- CoPtCu (Imm2, no. 44): HSE06 lowest ω_opt(Γ) (< 0 if imaginary) 114.8 cm-1
- HfRuCuSi2 (I-4m2), +1.5% biaxial strain in the (001) plane: PBEsol lowest ω_opt(Γ) (< 0 if imaginary) 113.0 cm-1
- 1T-HfTe2 (P-3m1): r2SCAN+D3(BJ) lowest ω_opt(Γ) (< 0 if imaginary) 94.16 cm-1
- Cd3HgS2Se2 (R3m, no. 160), under +3.38% shear between [0001] and [11-20]: PET-OMat-S (machine-learned potential) lowest ω_opt(Γ) (< 0 if imaginary) 22.49 cm-1
- Cs2NaLiZn2Se4 (C222, no. 21): LC-ωPBE lowest ω_opt(Γ) (< 0 if imaginary) 47.37 cm-1
- W2SiGe (P2/m, no. 10): HSE06 lowest ω_opt(Γ) (< 0 if imaginary) -123.3 cm-1
- Ge5S2Se3 (I4/mmm, no. 139): MACE-MPA-0 (machine-learned potential) lowest ω_opt(Γ) (< 0 if imaginary) -110.8 cm-1
- ScSb3Se4Te2 (Pm, no. 6): PET-OMat-S+D3(BJ) (machine-learned potential) lowest ω_opt(Γ) (< 0 if imaginary) 53.54 cm-1
- Ag2TeI4 (I4/m), +1.6% biaxial strain in the (100) plane: r²SCAN lowest ω_opt(Γ) (< 0 if imaginary) 31.31 cm-1
- Ag4I3Br (I-42m, no. 121): r²SCAN lowest ω_opt(Γ) (< 0 if imaginary) 20.17 cm-1, mean electronic dielectric constant ε∞ 4.481, zero-frequency electronic refractive index (directional average) 2.117
- Cd3Mg3Se5Te (P3m1, no. 156): PBEsol lowest ω_opt(Γ) (< 0 if imaginary) 21.04 cm-1
- Ga5PAs4 (Imm2, no. 44): r²SCAN lowest ω_opt(Γ) (< 0 if imaginary) 68.73 cm-1, mean κ_lat (T = 300 K) 32.71 W/(m·K), mean phonon thermal conductivity κph at 300 K, excluding phonon-isotope scattering 33.32 W/(m·K); vs experiment: GaP0.2As0.8 (alloy, F-43m): thermal conductivity 0.2 W/(cm K) (polycrystal, 273 K, Te-, Se- or Si-doped, n = 2-4e18 cm-3)
- TiFe2Co2Au (Imm2, no. 44), +2% (001) biaxial strain: PBEsol (remark: doubtful) lowest ω_opt(Γ) (< 0 if imaginary) 119.6 cm-1
- ilmenite-type LiNbO3, under +4.5% shear between [1-100] and [11-20]: PET-OMat-S (machine-learned potential) lowest ω_opt(Γ) (< 0 if imaginary) 143.4 cm-1
- CS2 (Pa-3, no. 205): MACE-MPA-0+D3(BJ) (machine-learned potential) lowest ω_opt(Γ) (< 0 if imaginary) 23.39 cm-1
- Ti4Ni4In2BiSb (I-4, no. 82), -1.5% biaxial (001) strain at constant perpendicular cell length: r²SCAN lowest ω_opt(Γ) (< 0 if imaginary) 93.98 cm-1